{"formula": "diffusion of chlorine in bulk molybdenum", "xc": "DFT (r2SCAN)", "remark": "this method missed its lab check", "Arrhenius activation energy for diffusion, including any point-defect formation term [eV]": 3.07}